DFT results

Al2O3 on cation-terminated In0.5Ga0.5As(001), Al atom (bonded to 6 O at 1.84 to 2.25 Å; 3.1 Å into the amorphous Al2O3 from the interface) in a stack | r²SCAN ΔSCF on HSE06 geometries (remark: atoms' shifts narrowly missed their lab check; one small model of the interface; the alloy is an ordered stand-in; the frozen core made Al's shifts 12% off in test molecules) | Al 2p core-electron binding energy shift (ΔCEBE), with the a-Al2O3 interior average set to zero -0.02 eV
amorphous Al2O3 on amorphous In3GaZn2O8, In atom (bonded to 5 O at 2.05 to 2.18 Å; 2.5 Å from the defect's centre; 5.0 Å into the amorphous In3GaZn2O8 from the interface) at an O vacancy with added F (charge +1; 2.6 Å into the amorphous In3GaZn2O8 from the interface) in a stack | PBEsol ΔSCF on HSE06 geometries (remark: atoms' shifts narrowly missed their lab check; one small model of the interface) | ΔBE(In 3d) vs. the interior mean of defect-free amorphous In3GaZn2O8 0.29 eV | In 3d core-level shift in the initial-state approximation, relative to the average for atoms inside the amorphous In3GaZn2O8 in the absence of the defect 0.25 eV | final-state relaxation component of the indium 3d photoemission shift from the average line inside the amorphous In3GaZn2O8 before the defect is introduced 0.04 eV